Simulation summary

At the ωB97M-V/SMD//B3LYP-D4 level, the first saddle point on the reaction path for In–O bond rupture by HCl in water-solvated InCl2(H2O)-OIn(OH)2(H2O) (cluster model for In2O3) (3 further explicit waters, etchant at 1 mol/L, its parts already together, a path on which the metal first binds the new group; at this point: In-Cl forms) shows a Wiberg bond order between the central In and the leaving O of 0.37, an intrinsic atomic orbital (IAO) charge on the In center of 1.27 e, an IAO charge q(O) of the leaving atom of -0.89 e and a WBI(In–Cl, forming) of 0.21.